Computed values

Task: estimate the r²SCAN+U result for K2WF6 [P4_2/mnm, no. 136].
Answer: volume 19 Å³/atom

Q: What does r2SCAN give for Hf2MoIr [P4/mmm]?
A: The colour CIELAB (L*) is 77, the colour CIELAB (a*) is 4, the colour CIELAB (b*) is 4 and the colour CIELAB (C*) is 6.

Q: What does r2SCAN give for Pd7ZnAs2 [I4/mmm, no. 139]?
A: The elastic constant (C11) is 208 GPa, the elastic constant (C12) is 134 GPa, the elastic constant (C13) is 136 GPa, the elastic constant (C33) is 194 GPa, the elastic constant (C44) is 55.5 GPa and the elastic constant (C66) is 58.8 GPa.

Q: What does r2SCAN give for Zr2Ga2Al [C2/m, no. 12]?
A: The bulk modulus is 120 GPa.

Q: What does r²SCAN+rVV10 give for PuBi2 [Cmcm, no. 63]?
A: The states at the Fermi level is 0.88 per eV per atom.

Q: What does r2SCAN give for half-Heusler MgNiBi [F-43m]?
A: The wavelength (dip in reflectance) is 600 nm and the reflectance (dip in reflectance) is 16 %.

Q: What does r²SCAN+rVV10 give for Eu3HgO [Pm-3m]?
A: The formation energy is -1.5 eV/atom.

Q: What does r2SCAN give for Sc2Mg2Tc [I4/mmm, no. 139]?
A: The reflectance (450 nm) is 51 %, the reflectance (550 nm) is 54 %, the reflectance (633 nm) is 57 % and the reflectance (650 nm) is 57 %.

Task: estimate the r²SCAN+rVV10 result for C14H10ClNO2 [P-1, no. 2].
Answer: mean Bader charge (C) 0.23 e, mean Bader charge (H) 0.08 e, mean Bader charge (O) -1.20 e, mean Bader charge (N) -1.29 e and mean Bader charge (Cl) -0.24 e

Task: estimate the r²SCAN+rVV10 result for PdTeSe4 [C2/m].
Answer: mean Bader charge (Pd) 0.20 e, mean Bader charge (Te) 0.45 e and mean Bader charge (Se) -0.16 e

Task: estimate the r²SCAN+U result for KMo3O6(PO4)2 [P2_1/m, no. 11].
Answer: net magnetic moment 0.1 μB/atom

Q: What does r2SCAN give for V12Ge3P [Pmmm, no. 47]?
A: The resistivity times mean free path along worst axis is 12.7 ×10⁻¹⁶ Ω m² and the spin polarisation of current is -1 %.

Task: estimate the r²SCAN+rVV10 result for Cs2YGaBr6 [P21/c].
Answer: volume 37 Å³/atom

Task: estimate the r2SCAN result for LaMgPd2P2 [P-3m1].
Answer: shear modulus 29.6 GPa, Young's modulus 80.6 GPa, Poisson ratio 0.36, density 6.57 g/cm³, hydrostatic bulk modulus 81.7 GPa and universal anisotropy index 4.8

Task: estimate the r2SCAN result for YPt5Al2 [I4/mmm, no. 139].
Answer: interband ε2 (0.5 eV) 25, interband ε2 (0.75 eV) 25, interband ε2 (1 eV) 22, interband ε2 (1.25 eV) 28, interband ε2 (1.5 eV) 25 and interband ε2 (2 eV) 20

Q: What does r2SCAN give for YPt4Al3 [R-3m]?
A: The permittivity at 633 nm (ε1) is -11 and the permittivity at 633 nm (ε2) is 22.

Task: estimate the r2SCAN result for the 193Ir nuclear gamma resonance (NGR) spectrum of Ir5In2B4 [Cm, no. 8].
Answer: mean isomer shift against Ir metal -0.15 mm/s

Task: estimate the r2SCAN result for Ru2NbGe [I4/mmm, no. 139].
Answer: mean interband ε2 from 800 to 2500 nm 10

Task: estimate the r2SCAN result for NiAuSe2 [R-3m].
Answer: field gradient Vzz (Ni) 2.42 ×10²¹ V/m², field gradient's asymmetry (Ni) 0.00, quadrupole coupling size (Ni) 9.50 MHz, highest NQR line (Ni) 4.75 MHz, field gradient Vzz (Se) 2.87 ×10²¹ V/m² and field gradient's asymmetry (Se) 0.00

Task: estimate the r2SCAN result for Fe2NiIr [Cmmm, no. 65].
Answer: interband ε2 (0.5 eV) 79, interband ε2 (0.75 eV) 63, interband ε2 (1 eV) 49, interband ε2 (1.25 eV) 44, interband ε2 (1.5 eV) 41 and interband ε2 (2 eV) 39

Task: estimate the HSE06 result for Li2AcNpF8 [I-4].
Answer: calculated band gap 4.1 eV

Q: What does r²SCAN with spin–orbit coupling give for Ca3Ga2P4 [Pnnm, no. 58]?
A: The valence spin splitting is 0.00 meV, the valence spin splitting coefficient α is 0.00 eV Å, the conduction spin splitting is 0.00 meV and the conduction spin splitting coefficient α is 0.00 eV Å.

Task: estimate the r²SCAN+rVV10 shifted to the HSE06 gap result for PdSe2Cl6 [C2/c, no. 15].
Answer: refractive index at 589 nm (at 28° from c) 2.20, refractive index at 589 nm (along b) 2.37 and refractive index at 589 nm (at 18° from a) 2.48

Q: What does HSE06 give for NaMgIrH4 [P2_1/m, no. 11]?
A: The calculated band gap is 1.6 eV.